Computed values

crystal & system & functional & remark & result \\
\hline
aqueous Si-N bond scission in Si(NHSiH3)(OH)2-NHSiH3 (a cluster representing silicon nitride) by HF in the presence of H3O⁺ & associative mechanism, 3 additional explicit waters, preformed etchant complex at 1 mol/L & PBE0-D3(BJ)/SMD//B3LYP-D4 & this method missed its lab check; no saddle was found, so a constrained structure stands in for it & Gibbs energy ΔG of the Si–N bond-breaking transition state TS3 at 25 °C referenced to infinitely separated reactants -3.2 kJ mol⁻¹ \\
reaction Si(SiH3)2(OH)-SiH3 + HF2⁻ (Si-Si cleavage, aqueous, Si cluster model) & plus 2 explicit H2O, etchant conc. 1 M, proceeding associatively & ωB97M-V/C-PCM//B3LYP-D4 & this method missed its lab check; in ωB97M-V/SMD it lies below a neighboring minimum, so is no barrier from that side & ΔG‡ for H transfer via TS3 measured from the separated reactants at 25 °C 59.7 kJ mol⁻¹ \\
the aqueous cleavage of the Si-O bond of SiF3-OSiH3 (a cluster model of SiO2) by water (helped by F⁻) & 3 further explicit waters, etchant at 1 mol/L, associative path & LC-ωPBE-D3(BJ)/SMD//B3LYP-D4 & this method missed its lab check; in ωB97M-V/SMD it lies below a neighboring minimum, so is no barrier from that side & G(TS3, 2 H transfers) − ΣG(isolated reactants) at 25 °C 1.2 kJ mol⁻¹; G_rel of the fifth TS (3 H transfers) at 25 °C, referenced to the free reactants 18.4 kJ mol⁻¹ \\
the aqueous cleavage of the W-O bond of WO2(OH)-OWO2OH (a cluster model of WO3) by acetic acid & 3 further explicit waters, etchant at 1 mol/L, a path on which the metal first binds the new group & ωB97M-V/SMD//B3LYP-D4 & this method missed its lab check; no saddle was found, so a constrained structure stands in for it; includes the metal's uptake of water; the metal may hold too few waters; forms with a further bridge, which can be much lower, were left out & Gibbs energy ΔG of the W–O bond-breaking transition state TS3 at 25 °C referenced to infinitely separated reactants 19.5 kJ mol⁻¹ \\